Simulation summary

DFT-PBEsol run on Fe at the Cu(111)/Ru(0001) coincidence interface, one solute atom per 0.72 nm², matched at 13:12 surface cells, rotated by 16.1°, Ru strained by -2.7% and -2.7% (remark: not checked against measurements; an idealized interface, with no sites tried inside the Ru) finished: minimum segregation energy over all sites, relative to a substitutional site in bulk Cu (negative if bound) = -0.44 eV